We ran PBEsol on IrCoPdSi6 [No. 156] (at p = 4.5 GPa) and found that its mean atomic volume is 14.1 A^3/atom. When ordered InP0.25As0.75 [No. 121] is calculated with r2SCAN, the mean atomic volume is 27.8 A^3/atom.